DFT results

Within r2SCAN+rVV10, RuO4 adsorbed on a full inhibitor layer of methanethiol (bound by MeSH → CH3S* + ½ H2; 6.3 per nm²) on bare Ru(0001) (1.57 nm² cell) (remark: the adsorbed precursor is ionized, so this holds only at about one per cell) is found to have a shortest Ru–H distance between the molecule and an inhibitor (Ru in the molecule, H in the inhibitor) of 2.94 angstrom, a vertical distance of the precursor's Ru above the undisturbed layer's highest heavy atom of 1.9 angstrom and a Bader charge of the adsorbate of -0.87 e. (1-ethyl-1,4-cyclohexadiene)(ethylbenzene)ruthenium adsorbed on a full inhibitor layer of acetylacetone (enol) (bound by Hacac → C5H7O2* + ½ H2; 3.4 per nm²), less one molecule per cell, on clean TiN (100) facet (1.78 nm² cell) was studied in r2SCAN+rVV10 (remark: its electronic state is in doubt), where its shortest Ru–H distance between the molecule and an inhibitor (Ru in the molecule, H in the inhibitor) equals 3.05 angstrom, its vertical distance of the precursor's Ru above the undisturbed layer's highest heavy atom equals 3.1 angstrom and its Bader charge of the adsorbate equals 0.01 e. Within r2SCAN+rVV10, RuO4 adsorbed on a full inhibitor layer of butanoic acid (bound by nPrCOOH → C4H7O2* + ½ H2; 6.1 per nm²) on Cu (111), bare (1.48 nm² cell) (remark: it binds more strongly between the inhibitors; the adsorbed precursor is ionized, so this holds only at about one per cell) is found to have a shortest Ru–H distance between the molecule and an inhibitor (Ru in the molecule, H in the inhibitor) of 2.86 angstrom, a vertical distance of the precursor's Ru above the undisturbed layer's highest heavy atom of 1.5 angstrom and a Bader charge of the adsorbate of -0.46 e. Within r2SCAN+rVV10, bis(ethylcyclopentadienyl)ruthenium adsorbed on a full inhibitor layer of (dimethylamino)trimethylsilane (bound by SiMe3(NMe2) + H* → SiC3H9* + C2H7N; 2.8 per nm²) on Cu₂O(100) slab with 5.6 bridge-bonded OH per nm² (native Cu oxide model) (1.43 nm² cell) is found to have a shortest Ru–H distance between the molecule and an inhibitor (Ru in the molecule, H in the inhibitor) of 3.14 angstrom, a vertical distance of the precursor's Ru above the undisturbed layer's highest heavy atom of 3.7 angstrom and a Bader charge of the adsorbate of 0.01 e. Within r2SCAN+rVV10, (2,4-dimethylpentadienyl)(ethylcyclopentadienyl)ruthenium adsorbed on a full inhibitor layer of acetic acid (bound by AcOH + OH* → C2H3O2* + H2O; 3.4 per nm²), less one molecule per cell, on amorphous SiO₂ surface bearing 4.1 OH groups per nm² (1.45 nm² cell) (remark: one patch of a glass that a learned potential made; the slab has a lower form) is found to have a shortest Ru–H distance between the molecule and an inhibitor (Ru in the molecule, H in the inhibitor) of 2.94 angstrom, a vertical distance of the precursor's Ru above the undisturbed layer's highest heavy atom of 0.3 angstrom and a Bader charge of the adsorbate of 0.03 e. Within r2SCAN+rVV10, bis(ethylcyclopentadienyl)ruthenium adsorbed on a full inhibitor layer of acetylacetone (enol) (bound by Hacac + OH* → C5H7O2* + H2O; 3.3 per nm²), less one molecule per cell, on amorphous HfO₂ surface bearing 6.7 OH groups per nm² (1.19 nm² cell) (remark: crowded by its periodic images; one patch of a glass that a learned potential made) is found to have a shortest Ru–H distance between the molecule and an inhibitor (Ru in the molecule, H in the inhibitor) of 3.16 angstrom, a vertical distance of the precursor's Ru above the undisturbed layer's highest heavy atom of 1.4 angstrom and a Bader charge of the adsorbate of 0.02 e. Within r2SCAN+rVV10, bis(ethylcyclopentadienyl)ruthenium adsorbed on a full inhibitor layer of pyridine (bound by pyridine → C5H4N* + ½ H2; 4.6 per nm²) on Mo (110), bare (1.54 nm² cell) is found to have a shortest Ru–H distance between the molecule and an inhibitor (Ru in the molecule, H in the inhibitor) of 3.00 angstrom, a vertical distance of the precursor's Ru above the undisturbed layer's highest heavy atom of 3.0 angstrom and a Bader charge of the adsorbate of 0.00 e. Bis(ethylcyclopentadienyl)ruthenium adsorbed on a full inhibitor layer of bis(dimethylamino)dimethylsilane (bound by SiMe2(NMe2)2 + H* → SiC4H12N* + C2H7N; 2.0 per nm²) on β-Si3N4(0001) with 6.0 OH and 6.0 NH per nm² (1.50 nm² cell) was studied in r2SCAN+rVV10 (remark: the slab has a lower form), where its shortest Ru–H distance between the molecule and an inhibitor (Ru in the molecule, H in the inhibitor) equals 3.02 angstrom, its vertical distance of the precursor's Ru above the undisturbed layer's highest heavy atom equals 2.8 angstrom and its Bader charge of the adsorbate equals 0.01 e.